a (001) superlattice of perovskite SrTiO3 and LaAlO3, 1 and 1 cation planes in turn, stress-free, space group P4bm / HSE06 on r²SCAN+rVV10 geometries (remark: not checked against measurements) / theoretical electronic band gap 3.45 eV
monoclinic HfO2, space group P21/c, with Ce substituted on 6.25% of the cation sublattice, 0% biaxial strain relative to the polar phase's (111) plane, lowest-energy orientation for this phase, one Hf30Ce2O64 SQS cell / DFT-r2SCAN (remark: not checked against measurements; the monoclinic phase is strongly distorted) / theoretical electronic band gap (counting any defect levels) 2.45 eV
wurtzite GaN with Ca on 33.3% of the cation sites and Ta on 16.7% of the cation sites, stress-free, one quasi-random Ga24Ca16Ta8N48 cell / DFT-r2SCAN (remark: the same calculation in HSE06 missed its lab check) / theoretical electronic band gap (counting any defect levels) 1.29 eV
polar orthorhombic (Pca21) Hf0.5Zr0.5O2 with Ti on 12.5% of the cation sites, stress-free, one quasi-random Hf14Zr14Ti4O64 cell / HSE06 on r²SCAN+rVV10 geometries (remark: not checked against measurements) / theoretical electronic band gap (counting any defect levels) 4.60 eV
monoclinic HfO2 (P21/c) with uncompensated O vacancies on 1.56% of O sites, in its most stable orientation for a coherent match to the (111) plane of the polar polymorph under +2% biaxial strain, Hf32O63 supercell / DFT-r2SCAN (remark: not checked against measurements) / theoretical electronic band gap (counting any defect levels) 2.10 eV
Ca-doped monoclinic HfO2 (P21/c) with Ca on 3.12% of cation sites and charge-compensating vacancies on 1.56% of O sites, +1% biaxial strain relative to the polar phase's (001) plane, lowest-energy orientation for this phase, one Hf31CaO63 SQS cell / DFT (LDA) (remark: not checked against measurements) / theoretical electronic band gap (counting any defect levels) 3.79 eV
Hf0.5Zr0.5O2:Er (Pca2₁, 6.25% cation-site substitution, 1.56% of O sites vacant for charge balance), (111) epitaxial film, +2% biaxial strain, alloy modeled by one Hf15Zr15Er2O63 SQS / DFT-PBEsol (remark: not checked against measurements; 4f levels left out) / theoretical electronic band gap (counting any defect levels) 3.44 eV
monolayer of In2Se3 based on the α-In2Se3 structure, +1% in-plane biaxial strain, relaxed starting from a polar phase, metal coordination number 4 in the lower sublayer and 6 in the upper / DFT (LDA) (remark: not checked against measurements) / theoretical electronic band gap 0.72 eV
ZrO2 in the antipolar Pbca structure with a cation-site Ti doping level of 6.25%, -3% biaxial strain relative to the polar phase's (001) plane, lowest-energy orientation for this phase, one Zr30Ti2O64 SQS cell / DFT-r2SCAN (remark: not checked against measurements) / theoretical electronic band gap (counting any defect levels) 3.42 eV
Mn-doped monoclinic HfO2 (P21/c) with Mn on 6.25% of cation sites and charge-compensating vacancies on 3.12% of O sites, zero stress, one Hf30Mn2O62 special quasirandom structure (SQS) / DFT (LDA) (remark: not checked against measurements) / theoretical electronic band gap (counting any defect levels) 0.78 eV
t-phase (P42/nmc) Hf0.5Zr0.5O2 with Al dopants on 6.25% of cation sites and both compensating (1.56%) and uncompensated (1.56%) vacancies on the O sublattice, zero stress, one Hf15Zr15Al2O62 special quasirandom structure (SQS) / HSE06 on r²SCAN+rVV10 geometries (remark: not checked against measurements) / theoretical electronic band gap (counting any defect levels) 2.22 eV
perovskite-type SrTiO3/LaScO3 superlattice with (111) interfaces, 1 then 1 cation planes per repeat, zero-stress cell, Pc (No. 7) / DFT (LDA) (remark: not checked against measurements) / theoretical electronic band gap 2.93 eV
manganese-doped HfO2, antipolar orthorhombic phase (Pbca), 3.12% of cation sites doped, 1.56% of oxygen sites vacant as compensation, zero stress, one Hf31MnO63 special quasirandom structure (SQS) / HSE06 on r²SCAN+rVV10 geometries (remark: not checked against measurements) / theoretical electronic band gap (counting any defect levels) 3.87 eV
tellurium-doped HfO2, orthorhombic, space group Pbcn (No. 60), 3.12% cation-site doping, zero stress, one Hf31TeO64 special quasirandom structure (SQS) / HSE06 on r²SCAN+rVV10 geometries (remark: not checked against measurements) / theoretical electronic band gap (counting any defect levels) 4.69 eV
rutile-type TiO2–HfO2 superlattice with (001) interfaces, 7 and 1 cation planes in turn, stress-free, space group Pmna / HSE06 on r²SCAN+rVV10 geometries (remark: not checked against measurements) / theoretical electronic band gap 3.53 eV
wurtzite-type Al0.75Sc0.25N with yttrium substituted on 8.33% of the cation sites, unstressed, one Al32Sc12Y4N48 SQS, uniform polarity inversion across the flat-layer hexagonal state / HSE06 on r²SCAN+rVV10 geometries / theoretical electronic band gap (at the transition state) 2.84 eV
titanium-doped wurtzite Al0.67Sc0.33N (6.25% of the cation sites) with 2.08% compensating cation vacancies, zero stress, one Al28Sc16Ti3N48 special quasirandom structure (SQS) / HSE06 on r²SCAN+rVV10 geometries (remark: this method missed its lab check) / theoretical electronic band gap (counting any defect levels) 3.53 eV
polar orthorhombic (Pca21) HfO2 with Si on 6.25% of the cation sites, ε = -1% (biaxial), (001) film, Hf30Si2O64 SQS supercell, uniform P reversal, oxygen moving across the cation planes via a Pbcm structure / HSE06 on r²SCAN+rVV10 geometries / theoretical electronic band gap (at the transition state) 5.78 eV
polar orthorhombic (Pca21) HfO2 with uncompensated vacancies on 6.25% of the O sites, stress-free, Hf32O60 cell / DFT-HSE06 (remark: not checked against measurements) / theoretical electronic band gap (counting any defect levels) 1.37 eV
monoclinic (P21/c) HfO2 with C on 3.12% of the cation sites, stress-free, one quasi-random Hf31CO64 cell / HSE06 on r²SCAN+rVV10 geometries (remark: not checked against measurements) / theoretical electronic band gap (counting any defect levels) 5.62 eV
tetragonal (P42/nmc) ZrO2 with Gd on 6.25% of the cation sites and compensating vacancies on 1.56% of the O sites, clamped to the polar phase's (111) plane at 0% biaxial strain, in its own lowest orientation, one quasi-random Zr30Gd2O63 cell / HSE06 on r²SCAN+rVV10 geometries (remark: not checked against measurements; 4f levels left out) / theoretical electronic band gap (counting any defect levels) 5.66 eV
Hf0.5Zr0.5O2:Mg (Pca2₁, 3.12% cation-site substitution, 1.56% of O sites vacant for charge balance), (111) epitaxial film, +1% biaxial strain, alloy modeled by one Zr16Hf15MgO63 SQS / r²SCAN+rVV10 (remark: not checked against measurements) / theoretical electronic band gap (counting any defect levels) 4.09 eV
Hf0.5Zr0.5O2:Ga (Pca2₁, 12.5% cation-site substitution, 3.12% of O sites vacant for charge balance), (001) epitaxial film, 0% biaxial strain, alloy modeled by one Hf14Zr14Ga4O62 SQS / HSE06 on r²SCAN+rVV10 geometries (remark: not checked against measurements) / theoretical electronic band gap (counting any defect levels) 5.44 eV
Zr-doped o-HfO2 (Pca2₁) at 75% of the cation sites, with the dopants layered in successive adjacent cation planes perpendicular to b, stress-free Zr24Hf8O64 supercell, uniform ferroelectric switching through the tetragonal phase / HSE06 on r²SCAN+rVV10 geometries / theoretical electronic band gap (at the transition state) 5.90 eV
ML SnSe (structure type: SnS), uniaxial strain ε = +2% (zigzag), other in-plane axis fixed, optimized from a polar initial guess / HSE06 on r²SCAN+rVV10 geometries (remark: not checked against measurements) / theoretical electronic band gap 1.74 eV
ZrO2:Y (Pca2₁, 6.25% cation-site substitution, 1.56% of O sites vacant for charge balance), +2% biaxial strain relative to the polar phase's (111) plane, lowest-energy orientation for this phase, one Zr30Y2O63 SQS cell / r²SCAN+rVV10 (remark: not checked against measurements) / theoretical electronic band gap (counting any defect levels) 3.81 eV
rutile-phase TiO2 containing 1 Al and 1 Ta in place of Ti atoms per 8 formula units, fully strained (110) epilayer on RuO2, lowest-energy configuration sampled, SG Cm / DD-PBE0 on r²SCAN+rVV10 geometries (remark: not checked against measurements; for one orientation of the dopants) / theoretical electronic band gap 3.41 eV
Mg/Ta co-substituted Pca2₁ ZrO2 (Mg on 3.12% of cation sites, Ta on 6.25% of cation sites), zero stress, one Zr29Ta2MgO64 special quasirandom structure (SQS) / DFT-PBEsol (remark: not checked against measurements) / theoretical electronic band gap (counting any defect levels) 3.61 eV
wurtzite-type GaN with gadolinium substituted on 25% of the cation sites, zero stress, single Ga36Gd12N48 SQS, lowest-energy unconstrained switching path found, 48 f.u. reversed / HSE06 on r²SCAN+rVV10 geometries (remark: 4f levels left out) / theoretical electronic band gap (at the transition state) 2.57 eV
polar orthorhombic (Pca21) Hf0.5Zr0.5O2, (001) film at -2% biaxial strain, one quasi-random Hf16Zr16O64 cell, uniform polarization reversal with oxygen crossing the cation planes, through Pbcm / HSE06 on r²SCAN+rVV10 geometries / theoretical electronic band gap (at the transition state) 5.59 eV
HfO2:Be (Pca2₁, 6.25% cation-site substitution, 3.12% of O sites vacant for charge balance), zero stress, one Hf30Be2O62 special quasirandom structure (SQS) / HSE06 on r²SCAN+rVV10 geometries (remark: not checked against measurements) / theoretical electronic band gap (counting any defect levels) 5.76 eV
polar orthorhombic (Pca21) HfO2 with Ce on 12.5% of the cation sites, with the dopants filling adjacent cation planes in turn, normal to the polar phase's b axis, stress-free, Hf28Ce4O64 cell, uniform polarization reversal with the polar and spacer layers swapping roles / HSE06 on r²SCAN+rVV10 geometries (remark: another path to the same state is lower) / theoretical electronic band gap (at the transition state) 4.02 eV